Computed values

Calculations on Mo3ReS8 (P-6m2) with PBEsol yield a density of electronic states g(E) within roughly 0.4 eV on either side of the Fermi level of 0.256 states/eV per atom.